{"formula": "monoclinic Ag₂ZnSiS₄", "sg": "Pc", "xc": "r2SCAN meta-GGA", "enthalpy of formation [eV atom⁻¹]": -0.6}